[AM05] Ta3 Zr1 (#225), keeping the TiTa₃ lattice: average DOS within approximately ±0.2 eV of the Fermi level = 1.433 states/eV per atom, mean Fermi velocity ⟨v_F⟩ = 5.115 10⁵ m/s, shear modulus (VRH average) = 59.17 GPa, E_Hill = 163.1 GPa, elastic modulus C11 = 295.5 GPa, elastic modulus C12 = 187.5 GPa
[r2SCANh] Cd1 Cs4 Mg1 Sn2 (#12), C2/m ordering, 33% unlike pairs: calculated energy band gap = 0.8 eV
[DFT-PBEsol] ordered Sr₀.₂₅Ca₀.₇₅Po (#221): conduction-band effective mass = 0.33 mₑ
[DFT-PBEsol] Al1 Mo1 O2 (#166), at 16 GPa: average volume per atom = 10 A^3/atom
[PBEsol+DMFT] Ca1 Cu1 O1 S1 (#129): calculated energy band gap = 0.0 eV
[hybrid DFT (HSE06)] Co6 Mo7 (#166), +3% [11̄00] uniaxial strain: average DOS within approximately ±0.4 eV of the Fermi level = 0.569 states/eV per atom, strain energy per atom = 9.295 meV/atom, uniaxial stress (tension positive) = 8.245 GPa
[vdW-DF-C09] S1 Se5 Te4 Ti5 (#156): average DOS within approximately ±0.4 eV of the Fermi level = 0.500 states/eV per atom
[DD-PBE0] C1 O1 Te1 (#160): calculated lowest direct bandgap = 5.571 eV
[SevenNet-l3i5 (machine-learned potential)] ZnSc2Zr (P4/mmm) (remark: without LO-TO splitting): ω_max(Γ) = 170 1/cm
[optB86b-vdW] Co8BC3 (C2/m), spins ferromagnetic (remark: doubtful: it includes the strain energy of another functional's geometry): E_f = 0.0 eV/atom
[DFT-PBEsol] Nb2 O9 Pb3 Ti1 (#164): average volume per atom = 13 A^3/atom
[DFT-PBEsol] Co1 Ga1 Ni2 O6 (#146), +2% (0001) biaxial strain: total magnetic moment per atom = 0.2 μB/atom
[B3PW91] Br1 I2 K3 (#44): calculated energy band gap = 5.4 eV
[hybrid DFT (HSE06)] Al1 In2 Sb3 (#63) (remark: doubtful: it includes the strain energy of another functional's geometry): ΔE vs. I4/mmm order = -14.85 meV/atom
[DFT-PBEsol] Mo1 Se3 (#14): average DOS within approximately ±0.4 eV of the Fermi level = 0.443 states/eV per atom
[GW (G0W0@PBE)] Al5 As2 Ga1 P4 (#8): calculated lowest direct bandgap = 2.389 eV
[r2SCAN+D3(BJ)] As1 Ge1 Zr3 (#63): average volume per atom = 21 A^3/atom
[DFT-PBEsol] C2 Ga1 K1 O6 (#148): conduction-band effective mass = 1.06 mₑ
[PET-OMAD-S (machine-learned potential)] Lu3 Pt1 Rh2 (#123): bulk modulus B_0 = 127 GPa
[OFR2] Ga2 Ir2 Mg1 (#127), at 3 GPa: average volume per atom = 15 A^3/atom
[TM] A15 V3Pt (Pm-3n), at 4.5 GPa: average DOS within approximately ±0.2 eV of the Fermi level = 1.393 states/eV per atom
[hybrid DFT (HSE06)] C1 In2 O1 (#166): average DOS within approximately ±0.2 eV of the Fermi level = 0.069 states/eV per atom
[optPBE-vdW] Ag5 Ba1 Mg1 P2 (#123) (remark: doubtful: it includes the strain energy of another functional's geometry): E_f = -0.3 eV/atom
[GW (G0W0@r2SCAN)] C₂H₂N₂S₂ (#61), at 4.5 GPa (remark: doubtful: the cells may differ in a second way, such as a distortion that only some of them made, so their differences needn't come from the stated change): calculated lowest direct bandgap = 4.487 eV